Calculated properties

With transition-state theory with Eckart tunneling on PBE0-D3(BJ)//ωB97X-D3(BJ), we obtain for the gas-phase silylation Co(acac)2 + Si2H6 → Co(SiH3)(acac) + SiH3OC(CH3)(CHC(CH3)(O)) (acac: acetylacetonate) (remark: not checked against measurements) a log10 of the rate constant in cm³ molecule⁻¹ s⁻¹ (100 °C, high-pressure limit) of -31.2, a log10 of the rate constant in cm³ molecule⁻¹ s⁻¹ (200 °C, high-pressure limit) of -27.7, a log10 of the rate constant in cm³ molecule⁻¹ s⁻¹ (300 °C, high-pressure limit) of -25.4 and a log10 of the rate constant in cm³ molecule⁻¹ s⁻¹ (400 °C, high-pressure limit) of -23.8.